DFT results

formula & system & theory & remark & surface segregation energy from an interstitial site in bulk Ru, solute at its most stable site on either fracture surface (negative if bound) [eV] \\
\hline
H at the [11̄00](112̄1) STGB in hcp Ru (tilt axis [11̄00], boundary plane (112̄1)) & solute concentration at the boundary of 1 atom/0.84 nm² & DFT-r2SCAN & not checked against measurements; the host has moments that may be an artifact & -0.99 \\